Al₂O₃ glass, one Ar atom, bottleneck in one glass cell, ring composition 6 Al + 6 O, center-to-nearest-atom distance 1.42 Å in the unperturbed host, shortest contact r(Ar···Al) = 2.45 Å by r²SCAN+rVV10 (remark: a learned potential made the glass; bonds of the glass change) -> site-to-site jump distance across the barrier 2.7 angstrom, maximum host-atom displacement between the endpoints of the migration step 1.4 angstrom, activation energy for that single hop out of the shallower well (coarser computational settings) 1.17 eV, energy barrier for that single jump from its lower-energy side at coarser settings 1.34 eV